First-principles data

crystal & symmetry & system & method & result \\
\hline
GaAg$_2$BS$_4$ & No. 82 & - & r2SCAN meta-GGA & ρ$_{calc}$ 4.69 g/cm3; energy relative to competing phases 22 meV per atom; cohesive energy E$_c$ 3.79 eV per atom \\
A15 Nb$_3$Sb & - & - & r2SCAN meta-GGA & heat of formation -0.36 eV per atom \\
Ga$_4$Ca$_2$Sr & No. 71 & - & r2SCAN meta-GGA & ρ$_{calc}$ 4.06 g/cm3; energy relative to competing phases 12 meV per atom; cohesive energy E$_c$ 3.02 eV per atom; DOS(E$_F$) 0.54 per eV per atom \\
Co$_4$Mn$_3$Si & No. 166 & (01-15) surface & r2SCAN meta-GGA & E$_{vac}$ − E$_F$ 4.23 eV \\